First-principles data

- Y6NbS12 (space group R-3): rMS-RPBEl (remark: doubtful: it includes the strain energy of another functional's geometry) formation energy -1.7 eV/atom